DFT results

## single W atom on freestanding pristine monolayer 1H-WSe$_2$
r2SCAN+rVV10 results
remark: this method missed its lab check; a lower state that displaces an atom of the sheet isn't counted
E$_{bind}$ at the most favourable binding site, free-atom reference, positive when bound: 2.71 eV
most favorable site energy measured from bulk tungsten: 5.64 eV

## α-cristobalite SiO$_2$(101) with 4.9 Q3 silanols (single Si-OH) per nm², reaction O-Hf(NEtMe)3* + HCOOH → O-Hf(NEtMe)2(O2CH)* + HNEtMe (co-reactant's ligand exchange; following O-H* + Hf(NEtMe)4 → O-Hf(NEtMe)3* + HNEtMe; the grafted Hf is bonded to one O and one OH of the surface), lateral cell area of 1.63 nm²
rev-vdW-DF2//r2SCAN+rVV10 results
remark: not checked against measurements
E$_{ads}$ of the unreacted molecule (negative = bound): -0.69 eV
reaction energy ΔE, separated reactants → separated products, at the most favorable site found: -1.03 eV

## InGaZnO$_4$ (amorphous), Zn atom (bonded to 4 O; 3.38 Å from the defect) at an O vacancy holding two H (charge 0; as two H on metals; the missing O was bonded to 3 In and 1 Zn; nearest metals In at 2.1 Å, In at 2.3 Å, Zn at 2.3 Å, In at 2.4 Å and Zn at 2.9 Å)
DFT-r2SCAN results
remark: such values missed their lab check; a learned potential made the glass; includes a lasting rearrangement of the glass
C_Q (e²qQ/h) of ⁶⁷Zn: 21.6 MHz
asymmetry parameter of the nuclear quadrupole interaction: 0.20

## clean RuAl(110) slab, O atom (bonded to C, and to Al of the surface; accepting an H bond from O) of intact adsorbed acetylacetone (enol), 1.00 nm⁻² coverage
PBEsol ΔSCF on r2SCAN+rVV10 geometries results
remark: its lab check passed, but had no case like this
E$_B$(O 1s) (E$_F$ = 0, calibrated to one experimental line): 531.09 eV

## monoclinic CuAl (C2/m), Co at the Cu position, Cu site, Wyckoff position 4i, nearest neighbor Al at 2.49 Å, β = 125°
DFT-r2SCAN results
remark: not checked against measurements
defect formation energy relative to the lowest-energy Co site at the Cu-rich limit where a native defect becomes spontaneous: 0.03 eV
defect formation energy relative to the lowest-energy Co site at the Al-rich limit where a native defect becomes spontaneous: 0.03 eV
formation energy above that of the most favorable Co site, for chemical potentials at the middle of their allowed range: 0.03 eV

## initially unmodified, bare monoclinic ZrO$_2$($\bar{1}$11) in which 6.8 O per square nanometre have each given way to 2 Br, reaction O(surface) + Br2(g) → 2 Br(surface) + 1/2 O2(g), A = 1.33 nm² per surface cell
rev-vdW-DF2//r2SCAN+rVV10 results
remark: not checked against measurements; a rebuilt layer, which a real surface needn't reach
average ΔE of reaction over the coverage range from zero to the present coverage: 0.96 eV

## single gas-phase pair of neutral Mg and Ti atoms, lowest state found, referenced to the free atoms
scalar-relativistic ωB97M-V results
remark: not checked against measurements
interaction energy ΔE$_{int}$ at 0.45 Å: 816.1 eV
interaction energy ΔE$_{int}$ at 0.5 Å: 596.9 eV
interaction energy ΔE$_{int}$ at 0.6 Å: 344.1 eV
interaction energy ΔE$_{int}$ at 0.7 Å: 217.5 eV
interaction energy ΔE$_{int}$ at 0.8 Å: 147.4 eV
interaction energy ΔE$_{int}$ at 0.9 Å: 102.3 eV

## elementary step NH$_2$* + O* → NH* + OH* on Ir(211)
rev-vdW-DF2 results
remark: not checked against measurements
ΔE$_{rxn}$ (species adsorbed separately): 0.40 eV

## elementary step HCOOH* + I* → HCOO* + HI* on Mo(321)
optB88-vdW//rev-vdW-DF2 results
remark: the same calculation in rev-vdW-DF2 missed its lab check
E$_{act}$ vs. separately adsorbed reactants: 1.14 eV

## otherwise clean Si(001)-2×1, strained by −1.5% in its plane, reaction SiH2* → SiH* + H* (decomposition of an adsorbed fragment; the group's H moves to a surface Si atom that is bonded to its site) bridging neighbouring atoms of two dimers in one row (Si and Si), 2.29 nm² cell
rev-vdW-DF2//r2SCAN+rVV10 results
remark: r2SCAN+rVV10 missed its lab check on barriers; a spin crossing wasn't calculated; a state with two lone dangling bonds may have a lower, spin-polarized form
barrier height: 0.77 eV

## α-GaN, B at the Ga position, charge 0, C3v symmetry, local vibrational mode: the 4th highest of 4, in a phonon gap
DFT-r2SCAN results
fraction of the mode's kinetic energy localized on the defect's B atom: 0.22
squared amplitude of the normalised mass-weighted eigenvector on one N atom at a distance of 1.68 Å from the defect B: 0.17
squared amplitude of the normalised mass-weighted eigenvector on one N atom at a distance of 1.67 Å from the defect B: 0.16
proportion of the vibrational mode's kinetic energy carried by an N neighbour 1.66 Å away from the B of the defect (greater share of 2 such neighbours): 0.13
kinetic energy distribution (KED) fraction for the more weakly contributing of 2 N atoms located 1.66 Å from the defect B: 0.12
vibration angle of the defect's B atom with respect to the c-axis: 27 °

## InGaZnO$_4$ (space group R3m) with 6.25% Ti substitution on the In sublattice (7.7×10²⁰ cm⁻³), crystal with separate Ga and Zn layers, neutral dopants in a periodic supercell, undoped r2SCAN lattice parameters, without SOC
TASK on r2SCAN geometries results
remark: not checked against measurements; dopant states pin the Fermi level, so the carrier count is an estimate
energy shift of the top of the valence band on doping, with the cores of the host atoms lined up: 0.010 eV
unfolded weight at the valence band edge E$_v$: 99 %
Ti contribution to the valence band maximum: 0.0 %
shift of the conduction band minimum on doping, referenced to the host atomic cores: 0.009 eV
Bloch character retained by the conduction band edge: 98 %
Ti character at the bottom of the conduction band: 1.0 %